Calculated properties

At the MACE-MPA-0 (machine-learned potential) level, HfV3N4 (space group Pmm2) shows a heat of formation of -1.17 eV/atom.